formula	space group	case	functional	remark	result	measured
orthorhombic Al$_{2}$GaPAs$_{2}$ (010)	Imm2, #44	12.0 Å thick layer	LAK	doubtful: it includes the strain energy of another functional's geometry	specific surface energy 0.91 J m-2	-
cubic indium arsenide (001)	Pa$\bar{3}$, #205	11.3 Å thick layer	r2SCAN	-	CBM depth below vacuum 4.40 eV	InAs (cubic, F-43m): electron affinity = 4.9 eV